Calculated properties

Calculations on a Zn atom (bonded to 4 O and 1 H; to 4 O without the defect; 2.22 Å from the defect) at an O vacancy holding two H (charge +2; as one H on metal and a hydroxyl; the missing O was bonded to 2 In and 2 Zn; nearest metals In at 2.0 Å, In at 2.2 Å, Zn at 2.2 Å, Zn at 2.3 Å and Ga at 3.4 Å) in low-density a-InGaZnO4 (ρ = 5.24 g/cm³) with r²SCAN (remark: not checked against measurements; a learned potential made the glass; without the cell's charged background, about 0.2 eV higher per unit of positive charge; with the core hole its sign may differ) yield a Zn 1s XPS binding energy shift (initial-state approximation) referenced to the mean of all Zn sites in the defect-free film of 0.91 eV and an initial-state Zn 1s core-level binding energy shift relative to the same atom in the defect-free structure of 0.76 eV.
Calculations on a Zn atom (bonded to 4 O; 3.33 Å from the defect) at an O vacancy (charge 0; the missing O was bonded to 1 Ga and 3 Zn; nearest metals Zn at 1.3 Å, Zn at 1.6 Å, Zn at 1.8 Å, Ga at 2.3 Å and Zn at 3.3 Å) in amorphous Ga-Zn oxide (Ga:Zn = 1:5) with r²SCAN (remark: not checked against measurements; a learned potential made the glass; with the core hole its sign may differ) yield a Zn 1s XPS binding energy shift (initial-state approximation) referenced to the mean of all Zn sites in the defect-free film of -0.23 eV and an initial-state Zn 1s core-level binding energy shift relative to the same atom in the defect-free structure of 0.08 eV.
Calculations on a Zn atom (bonded to 5 O; to 4 O without the defect; 3.83 Å from the defect) at an O vacancy holding one H (charge -1; as H on metal; the missing O was bonded to 4 Zn; nearest metals Zn at 1.3 Å, Zn at 1.7 Å, Zn at 1.7 Å, Zn at 2.8 Å and In at 3.3 Å) in amorphous oxide of In and Zn in the atomic ratio 1:3 with r²SCAN (remark: not checked against measurements; a learned potential made the glass; it may ionize in a larger cell; metals trap two of the electrons, and in HSE06 such forms are almost never as stable as charge +1; includes a lasting rearrangement of the glass; without the cell's charged background, about 0.2 eV higher per unit of positive charge; with the core hole its sign may differ) yield a Zn 1s XPS binding energy shift (initial-state approximation) referenced to the mean of all Zn sites in the defect-free film of -0.34 eV and an initial-state Zn 1s core-level binding energy shift relative to the same atom in the defect-free structure of -0.27 eV.
Calculations on a Zn atom (bonded to 4 O; 2.74 Å from the defect) at interstitial H (charge +1; as a hydroxyl; nearest metals In at 2.6 Å, In at 2.7 Å, Zn at 2.7 Å, Zn at 2.8 Å and Zn at 3.0 Å) in amorphous In-Ga-Zn-O (In:Ga:Zn = 2:1:2) with r²SCAN (remark: not checked against measurements; a learned potential made the glass; without the cell's charged background, about 0.2 eV higher per unit of positive charge; with the core hole its sign may differ) yield a Zn 1s XPS binding energy shift (initial-state approximation) referenced to the mean of all Zn sites in the defect-free film of 0.17 eV and an initial-state Zn 1s core-level binding energy shift relative to the same atom in the defect-free structure of 0.06 eV.
With r²SCAN, we obtain for a Zn atom (bonded to 3 O; 3.61 Å from the defect) at interstitial H (charge +1; as a hydroxyl; nearest metals Ga at 2.3 Å, Zn at 2.3 Å, Ga at 2.4 Å, Ga at 2.6 Å and Zn at 2.8 Å) in amorphous Ga-Zn oxide (Ga:Zn = 1:1) (remark: not checked against measurements; a learned potential made the glass; without the cell's charged background, about 0.2 eV higher per unit of positive charge; with the core hole its sign may differ) a Zn 1s XPS binding energy shift (initial-state approximation) referenced to the mean of all Zn sites in the defect-free film of 0.79 eV and an initial-state Zn 1s core-level binding energy shift relative to the same atom in the defect-free structure of 0.09 eV.
With r²SCAN, we obtain for a Zn atom (bonded to 4 O; 3.95 Å from the defect) at interstitial H (charge +1; as a hydroxyl; nearest metals Zn at 2.3 Å, In at 2.6 Å, In at 2.8 Å, Ga at 2.8 Å and Zn at 3.3 Å) in amorphous In-Ga-Zn-O (In:Ga:Zn = 1:1:2) (remark: not checked against measurements; a learned potential made the glass; without the cell's charged background, about 0.2 eV higher per unit of positive charge; with the core hole its sign may differ) a Zn 1s XPS binding energy shift (initial-state approximation) referenced to the mean of all Zn sites in the defect-free film of -0.28 eV and an initial-state Zn 1s core-level binding energy shift relative to the same atom in the defect-free structure of 0.02 eV.
Calculations on a Zn atom (neighbours O at 1.95, 1.97, 1.98 and 1.99 Å; nearest metal Zn at 2.85 Å) in amorphous In-Ga-Zn-O (In:Ga:Zn = 1:1:4) (defect-free, quenched sample 1) with r²SCAN (remark: not checked against measurements; a learned potential made the glass) yield a Zn 1s XPS binding energy shift (initial-state approximation) referenced to the mean of all Zn sites in the defect-free film of -0.15 eV.
Calculations on a Zn atom (bonded to 4 O; 3.58 Å from the defect) at interstitial H (charge -1; as H on metal; nearest metals Zn at 1.7 Å, In at 1.8 Å, In at 2.7 Å, Zn at 3.3 Å and In at 3.4 Å) in amorphous In-Ga-Zn-O (In:Ga:Zn = 1:3:6) with r²SCAN (remark: not checked against measurements; a learned potential made the glass; usually not the lowest form at this charge; without the cell's charged background, about 0.2 eV higher per unit of positive charge; with the core hole its sign may differ) yield a Zn 1s XPS binding energy shift (initial-state approximation) referenced to the mean of all Zn sites in the defect-free film of -0.36 eV and an initial-state Zn 1s core-level binding energy shift relative to the same atom in the defect-free structure of -0.05 eV.